DFT results

AlGaS3 (space group R3c)
functional: PBEsol
density: 3.634 g/cm³
mean distance to the nearest neighbour: 2.384 Å
lattice constant a: 6.089 Å
lattice constant c: 16.47 Å
mean distance from Al to its 6 nearest neighbours: 2.413 Å

zirconium silicate (ZrSiO4) (space group F-43m)
functional: HSE06@PBE
theoretical band gap: 6.48 eV
lab value: ZrSiO4 (phase not stated): band gap = 6.5 eV

sodium zinc antimonide (NaZnSb) (space group P4/nmm), Cu replacing Zn (Cu_Zn), 1 of 8 replaced
functional: r²SCAN
density of states within about 0.4 eV of the Fermi level: 0.157 states/eV per atom

ScGaN2 (space group R-3m), neutral N vacancy, under +1% of biaxial strain in the (0001) plane ({111} on the underlying cubic axes), 28-atom cell, from the pure elements
functional: SevenNet-l3i5 (machine-learned potential)
formation energy: 2.76 eV

Y3In3AlGaN8 (space group Cm)
functional: SevenNet-0+D3(BJ) (machine-learned potential)
remark: doubtful: the cell and its end members may not have kept one structure
energy of mixing from Y3In3Al2N8 and Y3In3Ga2N8 in the Cm structure: -7.178 meV/atom

YScIn2N4 (space group R-3m)
functional: PBEsol
remark: doubtful
electron effective mass: 0.20 m_e

(11-20)-oriented WC-type chromium monocarbide surface, t_film = 6.7 Å
functional: PW91
remark: doubtful: it includes the strain energy of another functional's geometry
surface energy: 3.47 J/m2

ordered Hf0.5Zr0.5Se2 (space group P-3m1), neutral vacancy on the Se sublattice (V_Se) (next to 3 Hf), supercell size: 24 atoms, reference: pure elements
functional: PET-OMat-S+D3(BJ) (machine-learned potential)
formation energy: 3.66 eV